Within r2SCAN+D3(BJ)-ATM, C12H8AgN5O3 (C2) (at p = 4 GPa) is found to have an average electron effective mass of 1.80 m_0.

CaGeTe2 (P4/mmm) was studied in DFT-r2SCAN, where its cell length a equals 4.384 Å, its unit cell dimension c equals 6.232 Å, its volumetric mass density equals 5.101 g cm⁻³ and its mean distance to the closest neighbouring atom equals 3.100 Å.

Ti4Ru2Fe4Ir2Zn3Ga (Fmm2) (at p = 2 GPa) was studied in DFT-r2SCAN (remark: doubtful), where its cell length a equals 8.429 Å, its b equals 8.510 Å, its unit cell dimension c equals 12.03 Å, its volumetric mass density equals 9.752 g cm⁻³, its mean distance to the closest neighbouring atom equals 2.568 Å and its shortest bond length from Fe to its first coordination sphere equals 2.524 Å.

ordered CdPbSe0.5Te1.5 (Fmm2) was studied in DFT-PBEsol, where its atomic volume equals 38.2 Å^3/atom.

Within DFT-r2SCAN, SrCuMg2F8 (Cmmm) is found to have a magnetic moment per atom of 0.08 Bohr magnetons per atom.

Within SevenNet-0 (machine-learned potential), Fe3Se3S (R-3m) (remark: without LO-TO splitting) is found to have an ω_max(Γ) of 268 cm⁻¹.

CeMn3B2 (P6/mmm) was studied in PET-OMat-S (machine-learned potential), where its atomic volume equals 11.8 Å^3/atom.

Within TASK, In4Al2Sb3As3 (P-4m2) (-1.2% biaxial strain in the (001) plane) is found to have a strong-absorption onset (α = 10 μm⁻¹) of 2.262 eV, a R(589 nm) of 30.31 %, an optical constant n at 589 nm of 3.407, an optical constant n at 193 nm of 1.436 and an extinction coefficient at 193 nm of 2.551.

TaMnPd6 (P4/mmm) (at p = 10 GPa) was studied in PBEsol+SOC, where its magnetic moment per atom equals 0.56 Bohr magnetons per atom.

Mg3Y4Ag (P4/mmm) (-1.5% biaxial strain in the (110) plane) was studied in rVV10, where its electronic density of states near the Fermi level (within about 0.2 eV) equals 1.114 states/eV per atom.

Hg2Zn5S7 (I-4m2) was studied in DFT-r2SCAN, where its atomic volume equals 21.2 Å^3/atom.

Within DFT-HSE06, ordered Sc3Zr0.5Ti0.5O (Cm) (in the unit cell of Sc6HfZrO2) is found to have a computed electronic band gap of 0.00 eV.